First-principles data

According to r2SCAN, Ba3Ir2Sn4 (No. 12) has a CIELAB lightness L* of 71, an a* coordinate in CIELAB color space of -2, a b* (CIELAB color) of 1 and a chroma in the CIE L*a*b* colour space of 2.
At the r2SCAN level, ZrNi4Ir (No. 216) shows a CIELAB lightness L* of 81, an a* coordinate in CIELAB color space of -4, a b* (CIELAB color) of 4 and a chroma in the CIE L*a*b* colour space of 6.
At the r2SCAN level, WCr5 (No. 65) shows a CIELAB lightness L* of 81, an a* coordinate in CIELAB color space of -2, a b* (CIELAB color) of 1 and a chroma in the CIE L*a*b* colour space of 2.
At the r2SCAN level, La3ZnGa3Ge2 (No. 189) shows a CIELAB lightness L* of 83, an a* coordinate in CIELAB color space of -4, a b* (CIELAB color) of 2 and a chroma in the CIE L*a*b* colour space of 5.
According to r2SCAN, Ca5Pd6Si6 (No. 229) has a CIELAB lightness L* of 71, an a* coordinate in CIELAB color space of -9, a b* (CIELAB color) of -5 and a chroma in the CIE L*a*b* colour space of 10.
According to r2SCAN, Sc2CuZn (No. 123) has a CIELAB lightness L* of 70, an a* coordinate in CIELAB color space of 3, a b* (CIELAB color) of 0.00 and a chroma in the CIE L*a*b* colour space of 3.
According to r2SCAN, Sc4IrCu3 (No. 123) has a CIELAB lightness L* of 70, an a* coordinate in CIELAB color space of 1, a b* (CIELAB color) of 12 and a chroma in the CIE L*a*b* colour space of 12.
At the r2SCAN level, Mg4In5Al (P4/m) shows a CIELAB lightness L* of 95, an a* coordinate in CIELAB color space of -1, a b* (CIELAB color) of 0.00 and a chroma in the CIE L*a*b* colour space of 1.
At the r2SCAN level, Ca2Cu6Sb5 (I4/mmm) shows a CIELAB lightness L* of 77, an a* coordinate in CIELAB color space of 0.00, a b* (CIELAB color) of 0.00 and a chroma in the CIE L*a*b* colour space of 0.00.
According to r²SCAN+rVV10, Sc2SbTe (No. 123) has a CIELAB lightness L* of 65, an a* coordinate in CIELAB color space of 0.00, a b* (CIELAB color) of -2 and a chroma in the CIE L*a*b* colour space of 2.
According to r2SCAN, ScHf2Al2 (No. 127) has a CIELAB lightness L* of 72, an a* coordinate in CIELAB color space of 3, a b* (CIELAB color) of 5 and a chroma in the CIE L*a*b* colour space of 5.
At the r2SCAN level, SrIrB (Cmce) shows a CIELAB lightness L* of 72, an a* coordinate in CIELAB color space of 0.00, a b* (CIELAB color) of -1 and a chroma in the CIE L*a*b* colour space of 1.